Simulation summary

Ba1 I4 Li2 (C2/m) by GGA-PBEsol (remark: without LO-TO splitting) → top zone-centre optical mode 308 cm⁻¹
Fe1 O1 Pd1 Te1 (P4/nmm) by r²SCAN (remark: doubtful: it relaxed to a cell whose proportions differ from the given one's by over 8%; without LO-TO splitting) → top zone-centre optical mode 534 cm⁻¹
ordered Mg0.25Hg0.25Zn0.5Te (I-42m) by GGA-PBEsol → elastic stiffness coefficient c33 61.52 GPa, elastic stiffness coefficient c44 22.99 GPa, highest Γ-point phonon frequency of the simulation cell 267.9 cm⁻¹, VRH Poisson's ratio 0.328, longitudinal sound velocity vl (polycrystalline) 3.381 km/s, vt (polycrystal) 1.711 km/s
Ti2PSe2 (C2/m) by LDA → electronic density of states near the Fermi level (within about 0.4 eV) 0.404 states/eV per atom
O8 Rb1 S2 Sc1 (P-3m1) by r2SCAN+D3(BJ)-ATM (remark: without LO-TO splitting) → top zone-centre optical mode 1303 cm⁻¹
Au2 Ba1 La1 Sn2 (P-3m1) by GGA-PBEsol → cell parameter a 4.828 Å, unit cell dimension c 8.204 Å, D_calc 9.098 g/cm³, mean nearest-neighbour distance 3.008 Å
BaPb2I6 (R-3m) by rVV10 → formation energy per atom -1.35 eV atom⁻¹
Ca1 Co2 Sb1 Si1 (I4mm) by BEEF-vdW → formation energy per atom -0.42 eV atom⁻¹
As4 Sn3 Y1 (Pm-3m) by LDA → vt (polycrystal) 2.459 km/s, elastic Debye temperature θD 286.3 K
Mg2Mn2S3Se (R3m) by HSE06 (remark: not the ground state; without LO-TO splitting) → top zone-centre optical mode 381 cm⁻¹
As1 P3 Te6 (Cm) by HSE06+D3(BJ) → electron effective mass m* 0.17 m_e
Cu1 Pt1 Y2 (Fm-3m) by SCAN → mean atomic volume 20.5 Å^3/atom
Al2 As2 Ga2 Se1 Sn1 (C2) by optB86b-vdW (remark: doubtful) → harmonic mean of the directional hole effective masses 0.199 m_e
Sc2 Se1 (P-3m1) by MS-PBEl → electronic density of states near the Fermi level (within about 0.2 eV) 1.218 states/eV per atom, ⟨vF⟩ 2.189 10⁵ m/s
Cu1 K4 O2 Rb1 S1 (P4/mmm) by GGA-PBEsol (remark: doubtful) → mean high-frequency relative permittivity 3.235, long-wavelength index of refraction (isotropic average) 1.799
Ag1 As2 Au1 Ba2 (P-6m2) by SevenNet-0 (machine-learned potential) → K0 45 GPa
AgCu2AsTe4 (I-42m), -0.8% biaxial strain in the (001) plane by GGA-PBEsol → theoretical electronic band gap 0.00 eV
ordered Mg0.8Zn0.2O (Immm) by LDA → electron effective mass m* 0.34 m_e
Ge2 O8 Sc1 Ta1 (I-4) by HSE06 (remark: doubtful: it includes the strain energy of another functional's geometry) → formation energy per atom -2.51 eV atom⁻¹
Ir1 Si1 Ta1 (F-43m), -1.5% strain applied along the [111] axis by GGA-PBEsol (remark: without LO-TO splitting) → top zone-centre optical mode 301 cm⁻¹
ordered In0.5Al0.5P0.5As0.5 (P-4m2), lattice fixed to that of InAlPSb by M06-SX → theoretical electronic band gap 1.19 eV
CaSrSi (F-43m) by GGA-PBEsol → lowest zone-centre optic mode frequency (negative when imaginary) 155.6 cm⁻¹, average lattice thermal conductivity at 300 K 4.948 W/mK, lattice thermal conductivity (κxx + κyy + κzz)/3 at 300 K with one isotope per element 4.977 W/mK
Cd1 Cu2 Pb1 S2 Se2 (C2), +1.2% shear deformation between [010] and [100] by r2SCAN+SOC → electronic density of states near the Fermi level (within about 0.2 eV) 0.211 states/eV per atom
S1 Se5 V1 Zr2 (Cm) by HSE12s (remark: doubtful: the run may have ended in a false, metastable or unconverged electronic or spin state) → magnetic moment 0.17 μ_B/atom